B20 FeGe in P213, (111) surface, ending in Ge over 3 Fe; r2SCAN; work function: 4.65 eV
Zr2ON2 in P1, O vacancy, site 1a at 0.52 0.06 0.84; r2SCAN with HSE06 band edges (remark: further charges may be stable); zero phonon line (hole capture at charge +1): 1.54 eV; relaxation energy (hole capture at charge +1): 0.66 eV; mean phonon energy (hole capture at charge +1): 49 meV; lower bound on the Huang Rhys factor (hole capture at charge +1): 13.4; classical barrier to nonradiative capture (hole capture at charge +1): 0.29 eV; emission peak if radiative (hole capture at charge +1): 0.88 eV
monoclinic PtCa$_{3}$Si$_{3}$ in #12, (001) facet, CaSi termination above CaSi, CaSi and CaSi; r2SCAN; work function: 3.23 eV
orthorhombic perovskite GaYO$_{3}$, interstitial H (H$_{\mathrm{i}}$); r2SCAN with HSE06 band edges; transition level above valence band (+1/-1): 4.72 eV; transition level below conduction band (+1/-1): 1.10 eV
zincblende CdS, (110) facet, CdS termination above CdS; r2SCAN; surface energy: 0.46 J/m2
orthorhombic ZnSrO$_{2}$ in #62, (101) facet, Zn termination above Sr and O, from the bulk band edges; HSE06; ionization energy: 5.09 eV
tetragonal NdSF in #129, Nd-site vacancy (V$_{\mathrm{Nd}}$); r2SCAN with HSE06 band edges (remark: further charges may be stable); unpaired electrons outside 4f shells (charge +3): 0.00; unpaired electrons outside 4f shells (charge +1): 0.00; unpaired electrons outside 4f shells (charge -1): 0.00; unpaired electrons outside 4f shells (charge -2): 1; unpaired electrons outside 4f shells (charge -3): 0.00
triclinic In$_{4}$Cu$_{3}$AgTe$_{8}$ in #1; r2SCAN+rVV10; volume: 30.7 Å³/atom